Co7Fe2Zr2Hf (#5)
functional: r²SCAN
volume: 13.5 Å³/atom

Cu4Y3SiGe3 (#44)
functional: SevenNet-0 (machine-learned potential)
volume: 17.6 Å³/atom

Cu3CaSr2O6 (#12)
functional: PBEsol
volume: 12.5 Å³/atom

HgIn4P4S (R3m)
functional: PET-MAD-S 1.6 (machine-learned potential)
volume: 25.8 Å³/atom

Cu3SrBaO5 (#38)
functional: SevenNet-0 (machine-learned potential)
volume: 14.6 Å³/atom

K2Ge2F4ICl (#6)
functional: PBEsol
volume: 25.3 Å³/atom

Al3GaPSb3 (#160)
functional: PET-OMat-S (machine-learned potential)
volume: 27.9 Å³/atom

Nb2Mo3 (C2/m)
functional: PET-OMat-S (machine-learned potential)
volume: 16.7 Å³/atom

Mn6Co5Ni (Immm)
functional: MEAM (force field)
volume: 11.4 Å³/atom

Al2CuNi2 (#156)
functional: SevenNet-l3i5 (machine-learned potential)
volume: 13.5 Å³/atom

Sc4PAsSb2 (#74)
functional: PET-OMat-S (machine-learned potential)
volume: 22.6 Å³/atom

TaNbIn (I4mm)
functional: PBEsol
volume: 18.8 Å³/atom